Calculated properties

DFT (r2SCAN) gives ZrTiCr2Ge2 [P4/nmm] a net spin moment of 0.00 μB per atom.
r2SCAN+U predicts that Bi4Fe3O12 [I-43d] has a V/N of 14.4 A^3/atom.
DFT (r2SCAN) predicts that the (001) surface plane of TiO2 [C2] has a surface energy σ of 0.47 J/m2. Experimentally, TiO2 (rutile, P42/mnm) has a mean surface energy of 2.2 J/m² (anhydrous surface).
hybrid DFT (HSE06) gives gamma-B a calculated band gap of 2.21 eV. As measured, B (Pnnm) has a band gap of 2.1 eV (γ (orthorhombic)).
r2SCAN+rVV10 predicts that Co2NbTe6 [P-3m1] (remark: the magnetic order is undecided) has a maximum local magnetic moment of 0.60 Bohr magnetons, a magnetization of 0.00 T, a spin polarization ratio at the Fermi energy (absolute value) of 0.00 % and a lowest energy among non-FM spin configurations, referenced to FM of -1 meV per magnetic atom.
DFT (r2SCAN) gives ScFe4B [P6/mmm] a shear modulus G of 90 GPa and a Young modulus of 228 GPa.
G0W0@HSE06 gives Ni3InIO8 [R-3m] (start: HSE06) a QP energy gap Eg from HSE06-based G0W0 of 3.39 eV, a smallest same-spin direct gap from G0W0 on top of HSE06 of 3.40 eV, a spin splitting of the conduction band edge (HSE06+G0W0) of 0.00 eV and an exchange splitting of the valence band maximum from G0W0 on top of HSE06 of 0.00 eV.
r2SCAN+DMFT at 600 K with a fixed double counting, paramagnetic gives Co2B [P6_222] (double counting: fixed, kelvin: 600) a paramagnetic DMFT band gap of 0.0 eV. In the lab, Co2B (I4/mcm) shows a band gap of 0 eV (a metal, no gap).
DFT (r2SCAN) predicts that CsCuHfS3 [Cmcm] has a reaction energy for loss of solid sulfur of 1.63 eV per S atom and a mass fraction released as S in the first step of 4.5 %.
DFT (r2SCAN) predicts that Cr5B2 [Cmmm] has a maximum local magnetic moment of 2.40 Bohr magnetons, a magnetization of 0.00 T and a spin polarization ratio at the Fermi energy (absolute value) of 6 %.
DFT (r2SCAN) gives Ag2IrWO6 [Cmmm] a crystal density of 9.17 g/cc, an energy relative to competing phases of 135 meV atom⁻¹, a cohesive energy of the solid of 4.92 eV per atom and a density of states at the Fermi energy of 0.15 per eV per atom.
hybrid DFT (HSE06) gives CaRu2O6 [P-31m] a calculated smallest direct band-gap energy Eg,dir of 2.52 eV.
r2SCAN+rVV10 gives BiNbSe4 [P3] (remark: the magnetic order is undecided) a net spin moment of 0.15 μB per atom.
r2SCAN+rVV10 gives Zn2SiO3Se [Pbcm] a net spin moment of 0.00 μB per atom.
r2SCAN+rVV10 predicts that GaHF4 [P2_1/c] has a formation energy per atom of -2.51 eV per atom.
DFT (r2SCAN) predicts that Ca2MoO5 [P21/c] (no spin) has a crystal density of 4.18 g/cc and a cohesive energy of the solid of 5.81 eV per atom.